First-principles data

monoclinic Na4FePtO6 (space group No. 5), absolute temperature 600 K by r2SCAN+U -> frequency below which phonons contribute 50% of κL 76 cm⁻¹, frequency below which phonons contribute 90% of κL 212 cm⁻¹
hexagonal KAs4O6Br (space group No. 191), holes in the valence band by HSE06 + spin-orbit coupling -> Seebeck coefficient at room temperature and a carrier concentration of 1e+18 cm⁻³ 614 uV/K, Seebeck coefficient at room temperature and a carrier concentration of 1e+19 cm⁻³ 416 uV/K, Seebeck coefficient at room temperature and a carrier concentration of 1e+20 cm⁻³ 225 uV/K, Seebeck coefficient at room temperature and a carrier concentration of 1e+21 cm⁻³ 71 uV/K
hexagonal CsCoCl3 (space group No. 194) by r2SCAN+U+rVV10 -> max. phonon frequency 279 cm⁻¹, arithmetic mean of the phonon frequencies 142 cm⁻¹, Debye temperature from the mean phonon frequency 272 K, maximum phonon gap 0 cm⁻¹, energy of zero-point lattice vibrations 26.3 meV per atom, specific heat at constant volume at 298 K 0.399 kJ/(kg K)
orthorhombic La3AlSe6 (space group No. 36) by r2SCAN+rVV10 and r2SCAN (remark: signs depend on the cell's orientation) -> piezo constant e15 0.05 C/m², piezo constant e24 -0.04 C/m², piezo constant e31 -0.06 C/m², piezo constant e32 -0.14 C/m², piezo constant e33 -0.05 C/m²